First-principles data

r2SCAN run on NiAl in Pm-3m, Mn on Al's site at the antiphase boundary on (110), with a shift of 1/2[1-11], after sliding sideways from the ideal structure finished: magnetic moment of Mn (on the site nearest the fault plane) = 3.62 μB, magnetic moment of Mn (far from the fault) = 3.66 μB
r²SCAN on HSE06 geometries run on beta-silicon nitride, nearest-neighbor Va_N–C_Si pair, charge -2, spin 1/2, on the N site with 3 Si at a mean 1.74 Å, about C1 symmetry, nucleus: N with 1 C at 1.45 Å and 2 Si at 1.72 to 1.75 Å, 1.45 Å from the atom with the most spin (remark: in a test radical the isotropic part was over 25% off the all-electron value) finished: isotropic ¹⁴N hyperfine coupling a = 3.76 MHz, axial ¹⁴N hyperfine coupling b (A∥ = a + 2b) = 1.33 MHz
PBE0-D3(BJ)//ωB97X-D3(BJ) run on gas-phase dissociative ionization e⁻ + Ta(NtBu)(OH) → Ta(OH)⁺ + NtBu + 2 e⁻ (remark: not checked against measurements; a ground state's spin is unsure) finished: thermochemical threshold energy at 0 K = 12.74 eV
PBE0-D3(BJ)//ωB97X-D3(BJ) run on reactant complex of the gas-phase ligand exchange Ni(tmeda)Cl2 + BH3 → NiH(tmeda)Cl + BH2Cl, triplet; tmeda: tetramethylethylenediamine (remark: not checked against measurements) finished: enthalpy at 298 K relative to the separated reactants = -71.5 kJ/mol